Computed values

Within AMSET without the carriers' screening of phonons (r²SCAN's bands fitted to HSE06's, with spin-orbit coupling), Mg5ZnSb4 [Pm] is found to have a mobility of electrons at 300 K by AMSET of 139 cm²/(V s), a peak power factor with electrons at 300 K by AMSET of 9.9 μW/(cm K²), a Seebeck coefficient with 10¹⁹ electrons per cm³ at 300 K by AMSET of -204 μV/K, a peak figure of merit with electrons at 300 K for an assumed lattice of 0.22, a mobility of electrons at 300 K by AMSET along the second-best axis of 156 cm²/(V s) and a rate at which polar phonons scatter electrons in the pure crystal at 300 K of 50.7 per ps.
Within AMSET (r²SCAN's bands fitted to HSE06's, without spin-orbit coupling), magnesium tetraboride (MgB4) [Pnma] (temperature: 300, bands: hse06, carriers: electrons, doping: 19) is found to have a mobility of electrons at 300 K by AMSET of 88 cm²/(V s), a mobility of electrons at 300 K by AMSET along the second-best axis of 93 cm²/(V s), a share of polar phonons in the pure crystal's scattering of electrons at 300 K of 97 %, a rate at which polar phonons scatter electrons in the pure crystal at 300 K of 41.3 per ps, a mobility with 10¹⁹ electrons per cm³ at 300 K by AMSET of 85 cm²/(V s) and a conductivity with 10¹⁹ electrons per cm³ at 300 K by AMSET of 136 S/cm.